Simulation summary

| Formula | Space group | Functional | Remark | ΔE_mix vs. Cmcm Ca4NPTe and Cmcm Ca4NPSe [meV/atom] |
|---|---|---|---|---|
| Ca8N2P2TeSe | Amm2, #38 | optB88-vdW | doubtful: it includes the strain energy of another functional's geometry | 2.547 |